First-principles data

bare alpha-quartz SiO₂ (0001) with a siloxane (Si–O–Si) bridged termination, N atom (in C2H6N; bonded to 2 C, and to Si of the surface) of the adsorbed product of the step SiMe3(NMe2) → SiMe3* + NMe2*, adsorption density 0.70 nm⁻²
functional: HSE06 ΔSCF on r²SCAN+rVV10 geometries
remark: its lab check passed, but had no case like this; the product may have lower forms
binding energy Eb of the nitrogen 1s level with respect to the vacuum level of the surface without adsorbates (calibrated to one measured line): 404.18 eV

NH₃(ads) → NH₂(ads) + H(ads) on Rh(211) at a Cl precoverage of 5.6 nm⁻², in-plane cell area 1.07 nm²
functional: harmonic transition-state theory on r²SCAN+rVV10//rev-vdW-DF2
remark: the same calculation in rev-vdW-DF2 missed its lab check on clean surfaces' barriers; the barrier may be too high, as the path starts above the reactants' lowest state; the layer rearranges into a higher form than its reference, and a lower one may exist; any barrier to entering the layer is left out; the slab's lower magnetic state isn't used
base-10 logarithm of the reaction probability per incident gas molecule at 300 °C, if not blocked by the layer: -3.0

amorphous In-Ga-Zn oxide (In:Ga:Zn = 1:4:1), O atom (bonded to 1 In, 2 Ga and 1 Zn at 1.88 to 2.40 Å), defect-free, quenched sample 5
functional: LAK on r²SCAN geometries
remark: such values missed their lab check; a learned potential made the glass
NQCC C_Q for ¹⁷O: -4.01 MHz

beta-gallium oxide (C2/m, No. 12), indium–iron defect pair (InGa–FeGa), charge 0, spin 5/2, on the Ga site with 6 O at a mean 2.00 Å and the Ga site with 6 O at a mean 2.00 Å, about C1 symmetry, nucleus: Fe with 6 O at 1.94 to 2.12 Å, part of the defect and with the most spin
functional: HSE06
remark: transition-metal guests' couplings missed their lab check; the orbital term is left out, and may be large
⁵⁷Fe hyperfine principal value of smallest magnitude: -20.8 MHz
principal component of the ⁵⁷Fe hyperfine tensor (second largest in magnitude): -21.0 MHz
⁵⁷Fe hyperfine A-tensor principal value (largest in magnitude): -21.1 MHz
core spin-polarisation part of the isotropic HFCC a_iso of ⁵⁷Fe: -30.0 MHz

Cu(C₁₀H₁₃N₂O₈)(H₂O)²⁻ (aq), distorted tetrahedral, singlet, ligand bound by 1 amine N and 2 carboxyl O, protonated at amine N; ligand, in any protonation state: ethylenediaminetetraacetate
functional: B3LYP-D4/C-PCM with no outer waters
max. harmonic vib. freq.: 3384 cm⁻¹

Y-doped wurtzite AlN with Y on 33.3% of cation sites, (0001) film, in-plane biaxial strain +3%, a single quasi-random Al₃₂Y₁₆N₄₈ configuration, best (lowest) unconstrained path found for reversing P in 48 f.u.
functional: LDA
remark: not checked against measurements
switching barrier Eb: 30.9 meV per formula unit

the reaction C2H2* → CHC* + H* on Al/Cu-terminated θ-CuAl2(101)
functional: RPBE//rev-vdW-DF2
activation energy from the adsorbed reactant: 1.85 eV
transition-state energy relative to the gas-phase reactant: 0.40 eV

monoclinic hafnium oxide (P2₁/c, No. 14), lithium–titanium defect pair (Liᵢ–Ti_Hf), charge -1, spin 1, about C1 symmetry, nucleus: Ti with 7 O at 2.09 to 2.38 Å and 1 Li at 2.31 Å, part of the defect and with the most spin
functional: DD-PBE0 on HSE06 geometries
site spin magnetisation (Voronoi-cell integration): 1.568 electrons